## AlV2C (space group P63/mmc, #194), migration of the W interstitial
PBEsol on r2SCAN geometries results
remark: not checked against measurements; a structure wasn't relaxed in its final electronic state
migration barrier (within the (001) plane): 1.09 eV
upper bound on the migration barrier (in all three dimensions): 4.44 eV
solution energy at the highest saddle (against bulk W): 5.87 eV
energy of the true interstitial above the lowest form, where it takes a host atom's site: 0.34 eV
migration barrier as a true interstitial, never resting on a host atom's site: 0.94 eV